CdSnO2Se in P4/mmm by GGA-PBEsol -> D_calc 6.509 g/cm3, average nearest-neighbor distance 2.302 angstrom, lattice constant a 3.950 angstrom, unit cell dimension c 5.594 angstrom, average distance from the Sn site to its 4 nearest neighbors 1.975 angstrom
Ca4SiIBr3 in P-43m by rSCAN (remark: doubtful: it includes the strain energy of another functional's geometry) -> enthalpy of formation -1.37 eV per atom
tetragonal Fe2As in P4/nmm by WC -> magnetization M 1.09 Bohr magnetons per atom
ordered W0.5Mo0.5N in Pmm2, (010) biaxial strain, ε = +1.5% by PET-OMat-S (machine-learned potential) -> volume 10.4 Å3/atom
ordered Nb0.5Ta0.5C in P4/mmm by LDA+SOC -> DOS near E_F (about ±0.2 eV) 0.341 states/eV per atom, average Fermi velocity 8.337 10⁵ m/s
Ba2SnTiO6 in Amm2, +3% uniaxial strain along [010] by GGA-PBEsol -> volume 13.8 Å3/atom
HfVTe4, two-dimensional structure by GGA-PBEsol -> spin polarization ratio near the Fermi energy 53.71 %, largest on-site spin moment 1.403 μ_B
Mg3CoF8 in Cmmm, (100) biaxial strain, ε = +2% by GGA-PBEsol -> magnetization M 0.25 Bohr magnetons per atom
As2Se3, two-dimensional structure, uniaxial strain ε_xx = +1.2%, x ∥ shortest lattice vector by HSE06+D3(BJ) -> calculated E_g (direct) 1.297 eV
NaAgO in P-42m, in the InAgO lattice by DFT-LDA -> calculated E_g (direct) 0.507 eV
RuIrSi4 in R-3m by GGA-PBEsol -> enthalpy of formation -0.44 eV per atom
HfNbV2O8 in P2/m, +3% biaxial strain in the (001) plane by CHGNet 0.3.0 (machine-learned potential) -> E(ε) − E(0) 12.54 meV per atom, average in-plane stress (σ_xx + σ_yy)/2 (tensile > 0) 5.894 GPa